Computed values

formula  case  theory  Si-O distance at the transition state (a bond that the reaction forms) [Å]  H-O distance at the transition state (a bond that the reaction forms) [Å]  H-H distance at the transition state (a bond that the reaction forms) [Å]  O-H distance at the transition state (a bond that the reaction breaks, shorter of two) [Å]  O-H distance at the transition state (a bond that the reaction breaks, longer of two) [Å]  Si-H distance at the transition state (a bond that the reaction breaks) [Å]
α-cristobalite SiO2(101) with 4.9 single silanols per nm²  reaction O-SiH2Me* + H2O → O-SiHMe(OH)* + H2 (co-reactant's ligand exchange; following O-H* + SiH3Me → O-SiH2Me* + H2; the grafted Si is bonded to one O of the surface), 1.63 nm² cell  r²SCAN+rVV10  1.78  1.43  1.04  1.06  1.18  1.84